First-principles data

At the r²SCAN with HSE06 band edges level, O substituting for As in ordered Ga0.875Al0.125As (No. 216) (Wyckoff 16e, x = 0.38, y = 0.38, z = 0.38) shows a full width at half maximum of the emission band at 300 K for electron capture at charge +1 of 0.30 eV.
At the r²SCAN with HSE06 band edges level, an Al vacancy defect in ordered Ga0.2Al0.8P (No. 44) (Wyckoff position 4d (0, 0.4, 0)) (remark: further charges may be stable) shows a full width at half maximum of the emission band at 300 K for electron capture at charge +3 of 0.32 eV.
According to r²SCAN with HSE06 band edges, Ca on the Al site in C2A (Ca2Al2O5) (No. 69) (8g site at (0.32, 0, 0)) (remark: further charges may be stable) has a full width at half maximum of the emission band at 300 K for electron capture at charge 0 of 0.80 eV.
According to r²SCAN with HSE06 band edges, Cr substituting for Cu in 2H-copper indium oxide (No. 194) has a FWHM at 300 K of the luminescence from hole capture by a centre of charge 0 of 0.34 eV.
According to r²SCAN+rVV10 with HSE06 band edges, P substituting for S in NaRbS (No. 129) has a FWHM at 300 K of the luminescence from hole capture by a centre of charge -1 of 0.42 eV.
According to r²SCAN with HSE06 band edges, Al substituting for Mg in Mg6SeS5 (No. 12) (8j site at (0.24, 0.33, 0.75)) has a FWHM at 300 K of the luminescence from hole capture by a centre of charge 0 of 0.45 eV.
According to r²SCAN with HSE06 band edges, Si substituting for vanadium in V3AlO9 (No. 15) (Wyckoff 4e, x = 0, y = 0.49, z = 0.25) (remark: further charges may be stable) has a full width at half maximum of the emission band at 300 K for electron capture at charge 0 of 0.61 eV.
According to r²SCAN+rVV10 with HSE06 band edges, Ni on Sr's site in Sr4SbAsO (I4mm) (site 4b at 0 0.5 0.16) has a full width at half maximum of the emission band at 300 K for electron capture at charge 0 of 0.35 eV.
At the r²SCAN with HSE06 band edges level, Ni substituting for Ba in tetragonal barium metatitanate (remark: further charges may be stable; By its imaginary polar vibration the perfect crystal would distort at 0 K, and these numbers are for the undistorted form) shows a full width at half maximum of the emission band at 300 K for electron capture at charge +1 of 0.59 eV.
At the r²SCAN with HSE06 band edges level, S substituting for P in HgP2 (No. 96) (8b (0.02, 0.02, 0.63)) shows a FWHM at 300 K of the luminescence from hole capture by a centre of charge -1 of 0.38 eV.
According to r²SCAN with HSE06 band edges, Mn on Zr's site in Ba2ZrTiO6 (Fm-3m) (remark: further charges may be stable) has a FWHM at 300 K of the luminescence from hole capture by a centre of charge -1 of 0.67 eV.
At the r²SCAN with HSE06 band edges level, Mg substituting for Tm in perovskite TmLaO3 shows a full width at half maximum of the emission band at 300 K for electron capture at charge 0 of 0.62 eV.